Calculated properties

| compound | symmetry | functional | density of states at the Fermi energy [per eV per atom] |
|---|---|---|---|
| rhombohedral HfLaN$_{2}$ | R$\bar{3}$m | r²SCAN | 0.27 |
| CaLaAg4 | F-43m | r²SCAN | 0.59 |
| orthorhombic Au$_{2}$CuBa$_{3}$ | Pnma | r²SCAN | 0.70 |
| tetragonal Ni$_{3}$FeLa$_{2}$As$_{4}$ | P$\bar{4}$m2 | r²SCAN | 0.53 |